Simulation summary

crystal	space group	theory	net magnetic moment [μB per atom]
triclinic potassium tetrachlorochromate(II)	P-1, triclinic	r2SCAN+rVV10	0.00